Simulation summary

We ran DFT-r2SCAN on TaMoW2 in Fm-3m, #225 (remark: doubtful) and found that its mean Fermi velocity is 8.277 10⁵ m/s.
When Cs2SrCdCl6 in Fm-3m (+1.6% biaxial strain in the (110) plane, other dimensions held) is calculated with PET-OMAD-S (machine-learned potential), the energy relative to the unstrained cell is 2.981 meV/atom and the mean in-plane stress, positive in tension is 0.913 GPa.